formula  case  functional  remark  result
amorphous SiO$_2$–Al$_2$O$_3$ (76.5 mol% SiO$_2$, 23.5 mol% Al$_2$O$_3$)  -  r2SCAN+rVV10  a learned potential made the glass; this method failed its lab check; its conductivities tend to be low  vibrational thermal conductivity at 100 K in the Allen–Feldman model 0.436 W/m·K; vibrational thermal conductivity at 150 K in the Allen–Feldman model 0.618 W/m·K; vibrational thermal conductivity at 200 K in the Allen–Feldman model 0.747 W/m·K; vibrational thermal conductivity at 250 K in the Allen–Feldman model 0.841 W/m·K; vibrational thermal conductivity at 400 K in the Allen–Feldman model 1.01 W/m·K; vibrational thermal conductivity at 500 K in the Allen–Feldman model 1.07 W/m·K
amorphous SiO$_2$–ZrO$_2$ (78 mol% SiO$_2$, 22 mol% ZrO$_2$)  -  r2SCAN+rVV10  a learned potential made the glass  material density 2.85 g/cm3
amorphous Ta$_2$O$_5$–HfO$_2$–SiO$_2$ (66.7 mol% Ta$_2$O$_5$, 21.7 mol% HfO$_2$, 11.7 mol% SiO$_2$)  -  r2SCAN+rVV10  a learned potential made the glass  harmonic vibrational heat capacity per unit mass at 500 K 0.354 J/g·K; harmonic vibrational heat capacity per unit mass at 600 K 0.368 J/g·K
amorphous O$_{66.67}$Ti$_{33.33}$  O-site Br  hybrid DFT (HSE06)  this method missed its lab check; a learned potential made the glass  1σ site-to-site variation in the vertical trap level above E$_V$, charge state change 0 to +1 0.13 eV